With r2SCAN, we obtain for CaLaGa3OS6 (space group P21) an index of refraction for c-polarized light of 2.225, a n_b of 2.227 and a refractive index for polarisation parallel to the a-axis of 2.303.
Calculations on defect chalcopyrite HgGa2Te4 (space group #82) with r2SCAN and r2SCAN+rVV10 yield a refractive index for light polarized perpendicular to the c axis of 3.180 and an index of refraction for c-polarized light of 3.144.
With r2SCAN, we obtain for CaZn3F8 (space group #8) a refractive index for light polarized at θ = 55° from z and φ = 180° from x of 1.493, a n_b of 1.499 and a refractive index for light polarized at θ = 35° from z and φ = 0° from x of 1.499.
Calculations on SmZrF7 (space group P21) with r2SCAN yield a refractive index for light polarized at θ = 77° from z and φ = 0° from x of 1.486, a n_b of 1.490 and an index of refraction for c-polarized light of 1.497.
With r2SCAN, we obtain for Ag2SiTe3 (space group #9) a refractive index for light polarized at θ = 75° from z and φ = 0° from x of 3.149, a n_b of 3.290 and an index of refraction for c-polarized light of 3.408.
With r2SCAN, we obtain for Mg3In2Se6 (space group #146) a refractive index for light polarized perpendicular to the c axis of 2.310 and an index of refraction for c-polarized light of 2.302.
With r2SCAN, we obtain for Sn2SeS (space group #26) a refractive index for polarisation parallel to the a-axis of 3.842, a n_b of 3.590 and an index of refraction for c-polarized light of 3.730.
Calculations on Be2SeS (space group #115) with r2SCAN yield a refractive index for light polarized perpendicular to the c axis of 2.295 and an index of refraction for c-polarized light of 2.295.
With r2SCAN, we obtain for Ta2W2O11 (space group #5) a refractive index for light polarized at θ = 3° from z and φ = 180° from x of 1.893, a n_b of 1.924 and a refractive index for light polarized at θ = 87° from z and φ = 0° from x of 1.981.
Calculations on Mg2TeS (space group I-42d) with r2SCAN yield a refractive index for light polarized perpendicular to the c axis of 2.124 and an index of refraction for c-polarized light of 2.130.
Calculations on PdB2O4 (space group #122) with r2SCAN yield a refractive index for light polarized perpendicular to the c axis of 2.060 and an index of refraction for c-polarized light of 1.999.
With r2SCAN, we obtain for BiMgO3 (space group #146) a refractive index for light polarized perpendicular to the c axis of 2.296 and an index of refraction for c-polarized light of 2.168.
Calculations on In2TeS2 (space group #109) with r2SCAN yield a refractive index for light polarized perpendicular to the c axis of 2.372 and an index of refraction for c-polarized light of 2.311.
With r2SCAN and r2SCAN+rVV10, we obtain for ZnBeTe2 (space group #33) a refractive index for polarisation parallel to the a-axis of 2.680, a n_b of 2.701 and an index of refraction for c-polarized light of 2.727.
With r2SCAN and r2SCAN+rVV10, we obtain for Cd5Te4S (space group #160) a refractive index for light polarized perpendicular to the c axis of 2.696 and an index of refraction for c-polarized light of 2.706.
With r2SCAN, we obtain for La4O4Se3 (space group #38) a refractive index for polarisation parallel to the a-axis of 3.319, a n_b of 2.313 and an index of refraction for c-polarized light of 2.234.
With r2SCAN, we obtain for Bi2Te2S (space group #160) a refractive index for light polarized perpendicular to the c axis of 4.758 and an index of refraction for c-polarized light of 3.703.
With r2SCAN, we obtain for La3Y13O24 (space group C2) a n_b of 1.952, a refractive index for light polarized at θ = 47° from z and φ = 180° from x of 1.953 and a refractive index for light polarized at θ = 43° from z and φ = 0° from x of 1.956.
Calculations on GeAsP (space group #4) with r2SCAN and r2SCAN+rVV10 yield a refractive index for light polarized at θ = 6° from z and φ = 0° from x of 3.316, a refractive index for light polarized at θ = 84° from z and φ = 180° from x of 3.549 and a n_b of 3.558.
With r2SCAN, we obtain for AgCuIn2Sn2S8 (space group #44) a refractive index for polarisation parallel to the a-axis of 2.853, a n_b of 2.870 and an index of refraction for c-polarized light of 2.881.
With r2SCAN, we obtain for Mg2InNbN4 (space group #31) a refractive index for polarisation parallel to the a-axis of 2.405, a n_b of 2.205 and an index of refraction for c-polarized light of 2.386.
Calculations on kesterite Ag2ZnGeS4 (space group #82) with r2SCAN yield a refractive index for light polarized perpendicular to the c axis of 2.564 and an index of refraction for c-polarized light of 2.511.
Calculations on GeNb(PO4)3 (space group #161) with r2SCAN yield a refractive index for light polarized perpendicular to the c axis of 1.776 and an index of refraction for c-polarized light of 1.737.
With r2SCAN, we obtain for BaAl2O(BO3)2 (space group #155) a refractive index for light polarized perpendicular to the c axis of 1.576 and an index of refraction for c-polarized light of 1.499.
With r2SCAN, we obtain for Nb2FePdSn2 (space group #122) a refractive index for light polarized perpendicular to the c axis of 4.963 and an index of refraction for c-polarized light of 4.931.
With r2SCAN and r2SCAN+rVV10, we obtain for Cd2ZnTe3 (space group #9) a refractive index for light polarized at θ = 28° from z and φ = 180° from x of 2.756, a refractive index for light polarized at θ = 62° from z and φ = 0° from x of 2.769 and a n_b of 2.770.
Calculations on InGeSbO6 (space group #102) with r2SCAN yield a refractive index for light polarized perpendicular to the c axis of 2.022 and an index of refraction for c-polarized light of 2.099.
With r2SCAN and r2SCAN+rVV10, we obtain for CsTlBr4 (space group #19) a refractive index for polarisation parallel to the a-axis of 1.887, a n_b of 1.888 and an index of refraction for c-polarized light of 1.894.
With r2SCAN and r2SCAN+rVV10, we obtain for Sr2MgBi2 (space group Cmc21) a refractive index for polarisation parallel to the a-axis of 3.181, a n_b of 3.136 and an index of refraction for c-polarized light of 3.141.
Calculations on MgGa2SnN4 (space group #121) with r2SCAN yield a refractive index for light polarized perpendicular to the c axis of 2.381 and an index of refraction for c-polarized light of 2.417.
With r2SCAN, we obtain for Ca2WO5 (space group #5) a n_b of 1.811, a refractive index for light polarized at θ = 37° from z and φ = 0° from x of 1.836 and a refractive index for light polarized at θ = 53° from z and φ = 180° from x of 1.903.
With r2SCAN, we obtain for BaNbVO6 (space group P3) a refractive index for light polarized perpendicular to the c axis of 2.183 and an index of refraction for c-polarized light of 1.802.